First-principles data

| compound | system | theory | remark | result |
|---|---|---|---|---|
| amorphous SiO2 with 4.1 OH per nm² | reaction [C4H9O3P]H* + RuCp2 → [C4H9O3P]Ru(C5H5)* + CpH (RuCp2 = bis(cyclopentadienyl)ruthenium) at a full inhibitor layer of butylphosphonic acid (bound by BuPO3H2 + OH* → PC4H10O3* + H2O; 3.4 per nm²), 1.45 nm² cell, gas at 10 Pa | transition-state theory on optB88-vdW//r2SCAN+rVV10 | not checked against measurements; one patch of a glass that a learned potential made; the slab has a lower form; with estimated vibrations | Arrhenius activation energy of the reaction from the adsorbed state (250 °C) 2.52 eV; log10 of the rate constant of the reaction from the adsorbed state in s⁻¹ (250 °C) -12.7; log10 of the reverse rate constant in s⁻¹ (250 °C) 1.1; Arrhenius activation energy of desorption of the gaseous product (250 °C) 1.14 eV; log10 of the rate constant of desorption of the gaseous product in s⁻¹ (250 °C) 6.6; log10 of the reaction probability per collision (250 °C) -20.2 |
| bare Ru(0001) | reaction [C4H8O3P]H* + RuO4 → [C4H8O3P]ORuO2(OH)* at a full inhibitor layer of butylphosphonic acid (bound by BuPO3H2 → PC4H10O3* + ½ H2; 5.7 per nm²), 1.57 nm² cell, gas at 10 Pa | transition-state theory on rev-vdW-DF2//r2SCAN+rVV10 | not checked against measurements; each molecule is taken to wait as the bound ion; the adsorbed precursor is ionized, so this holds only at about one per cell; the reference layer relaxed to a lower form; with estimated vibrations | Arrhenius activation energy of the reaction from the adsorbed state (250 °C) 1.34 eV; log10 of the rate constant of the reaction from the adsorbed state in s⁻¹ (250 °C) -1.5 |
| amorphous Al2O3 with 7.2 OH per nm² | reaction O-H* + SiPh(OMe)3 → O-SiPh(OMe)2* + MeOH (SiPh(OMe)3 = trimethoxy(phenyl)silane), 2.22 nm² cell, gas at 10 Pa | transition-state theory on HSE06-D3(BJ)//r2SCAN+rVV10 | r2SCAN+rVV10 missed its lab check on sticking probabilities; a higher saddle may lie on the way; a lower path may exist; an unconfirmed saddle; one patch of a glass that a learned potential made; the saddle may be that of another motion; the slab has a lower form; with estimated vibrations | Arrhenius activation energy of the reaction from the adsorbed state (250 °C) 0.28 eV; log10 of the rate constant of the reaction from the adsorbed state in s⁻¹ (250 °C) 10.4; log10 of the reverse rate constant in s⁻¹ (250 °C) 9.0; log10 of the reaction probability per collision (250 °C) 0.0 |
| non-crystalline Si3N4 with 4.3 surface NH2 and 4.3 surface NH per square nanometer | reaction N-H* + HfI4 → N-HfI3* + HI at a full inhibitor layer of acetic acid (bound by AcOH + NH2* → C2H3O2* + NH3; 4.3 per nm²), 1.16 nm² cell, gas at 10 Pa | transition-state theory on HSE06-D3(BJ)//r2SCAN+rVV10 | not checked against measurements; its edge-sharing tetrahedra may be unusually reactive; one patch of a glass that a learned potential made; the slab has a lower form; with estimated vibrations | Arrhenius activation energy of the reaction from the adsorbed state (250 °C) 1.68 eV; log10 of the rate constant of the reaction from the adsorbed state in s⁻¹ (250 °C) -3.0; log10 of the reverse rate constant in s⁻¹ (250 °C) 9.2; log10 of the reaction probability per collision (250 °C) -6.4 |